- LaMgCuIn (space group F-43m): r²SCAN cell volume per atom 24 Å^3/atom
- Zn2GaSiAs4 (space group I-42m): r²SCAN cell volume per atom 22 Å^3/atom
- CaCo3Si4O12 (space group P1): r2SCAN+U cell volume per atom 11 Å^3/atom
- La2Sc2Si2O (space group I4/mmm): r²SCAN cell volume per atom 22 Å^3/atom